When HfZr3O8 (space group C222) is calculated with LDA, the calculated Eg (direct) is 4.024 eV.

We ran PET-OMat-S (machine-learned potential) on Ca2Cu (space group No. 62) (under uniaxial strain of +3.6% in the [100] direction, other dimensions fixed) and found that its strain energy Es is 4.354 meV atom⁻¹ and its σ (uniaxial, tension positive) is 1.211 GPa.

We ran LDA on ordered Mg0.375Cd0.5Hg0.125Se (space group No. 6) and found that its average volume per atom is 26.7 Å^3/atom.

We ran PBE+D3(BJ) on ordered RuBr1.5I1.5 (space group No. 38) (ε_biax = +2.4% in the (100) plane) and found that its DOS within ~0.2 eV of EF is 0.775 states/eV per atom, its strain energy Es is 2.876 meV atom⁻¹ and its mean in-plane normal stress in the tension-positive convention is 0.650 GPa.

When GaInNSb (space group No. 156) is calculated with PET-OMAD-S (machine-learned potential), the Hill-averaged shear modulus GH is 17.83 GPa, the E_Hill is 49.18 GPa, the C11 is 98.09 GPa, the C12 is 64.38 GPa, the C13 is 38.42 GPa and the C33 is 130.8 GPa.

When ScYAl2O6 (space group P-3m1) (at 5 GPa) is calculated with LDA, the average volume per atom is 10.4 Å^3/atom.

When K2PbSnBr6 (space group P4/mmm) is calculated with PBE, the ρ is 3.529 g/cm3, the average distance from each atom to its closest neighbor is 3.182 angstrom, the unit cell dimension a is 5.925 angstrom, the unit-cell edge length c is 11.84 angstrom and the average Br-site bond length (2 nearest neighbors) is 2.962 angstrom.

We ran MACE-MPA-0 (machine-learned potential) on CoMnOS (space group No. 8) (remark: doubtful: it relaxed to a cell whose proportions differ from the given one's by over 8%) and found that its average volume per atom is 15.3 Å^3/atom.